(11$\bar{2}$0)-oriented Sc$_2$AsS surface (R$\bar{3}$m, rhombohedral), 9.3 Å thick layer by MS1 (remark: doubtful: it includes the strain energy of another functional's geometry) => surface energy 1.17 J/m²
Cd$_4$Zn$_3$Se$_2$Te$_5$ (R3m, rhombohedral), point defect $\mathrm{Va_{Cd}}^{×}$ (next to 4 Te), 42-site supercell, all Δμ = 0 relative to the elemental phases by DFT-PBEsol => formation energy 1.87 eV
SrMgAu2Ge2 (P-3m1), (11-20) surface, 11.1 Å film by hybrid DFT (HSE06) => work function 3.91 eV
ScZr3N4 (Pm-3m) by DFT-PBEsol => density of states within about 0.4 eV of the Fermi level 0.302 states/eV per atom